DFT results

galenobismutite (PbBi2S4), wavelength: 193 by HSE06 => n(193 nm, HSE06) 1.28, double refraction at 193 nm calculated from HSE06 hybrid-functional bands 0.139
AgScO2 in P2/c, no. 13, wavelength: 193 by HSE06 => n(193 nm, HSE06) 2.23, double refraction at 193 nm calculated from HSE06 hybrid-functional bands 0.237
ZnS in P63/mmc, wavelength: 193 by HSE06 => n(193 nm, HSE06) 3.23, double refraction at 193 nm calculated from HSE06 hybrid-functional bands 0.827
YAuO2 in P2/c, no. 13, wavelength: 193 by HSE06 => n(193 nm, HSE06) 2.26, double refraction at 193 nm calculated from HSE06 hybrid-functional bands 0.491
TeO2 in Fdd2, wavelength: 193 by HSE06 => n(193 nm, HSE06) 2.38, double refraction at 193 nm calculated from HSE06 hybrid-functional bands 0.474
Pb2CrOsO6 in R-3, no. 148, wavelength: 193 by HSE06 => n(193 nm, HSE06) 2.73, double refraction at 193 nm calculated from HSE06 hybrid-functional bands 0.066
CoCrWO6 in P312, no. 149, wavelength: 193 by HSE06 => n(193 nm, HSE06) 2.13, double refraction at 193 nm calculated from HSE06 hybrid-functional bands 0.029
FeF3 (iron trifluoride) in P6322, no. 182, wavelength: 193 by HSE06 => n(193 nm, HSE06) 2.19, double refraction at 193 nm calculated from HSE06 hybrid-functional bands 0.000
Tl3MoF6 in C2/m, no. 12, wavelength: 193 by HSE06 => n(193 nm, HSE06) 1.97, double refraction at 193 nm calculated from HSE06 hybrid-functional bands 0.542
MgHgS2 in R-3m, wavelength: 193 by HSE06 => n(193 nm, HSE06) 2.20, double refraction at 193 nm calculated from HSE06 hybrid-functional bands 0.909
BaPdF6 (barium hexafluoropalladate(IV)) in R-3m, no. 166, wavelength: 193 by HSE06 => n(193 nm, HSE06) 2.01, double refraction at 193 nm calculated from HSE06 hybrid-functional bands 0.204
TaON (tantalum oxide nitride) in Pmn21, no. 31, wavelength: 193 by HSE06 => n(193 nm, HSE06) 1.91, double refraction at 193 nm calculated from HSE06 hybrid-functional bands 0.385